| Crystal | Space group | Method | Result |
|---|---|---|---|
| triclinic GeTeSe | P1 | r2SCAN+rVV10 | C11 89.9 GPa; C12 9.0 GPa; C13 8.3 GPa; C22 54.4 GPa; C23 8.5 GPa; C33 28.5 GPa |
| tetragonal Pd2PtGa | P4/mbm | r2SCAN | Re(ε) at 633 nm -3.1; imaginary part of the dielectric function at 633 nm 26 |
| orthorhombic PtZnSn | Pnma | r2SCAN | N(EF) with SOC 0.37 per eV per atom |
| orthorhombic Rb2TiP2 | Ibam | r2SCAN+rVV10 | Ti–P nearest-neighbor distance 2.39 angstrom; Rb–P nearest-neighbor distance 3.41 angstrom |